Simulation summary

Q: What does DFT (LDA) give for Na₂BrF [P4/mmm] (remark: doubtful: it includes the strain energy of another functional's geometry)?
A: The enthalpy of mixing ΔH_mix from the Fm3̄m end members NaF and NaBr is 234.3 meV/atom.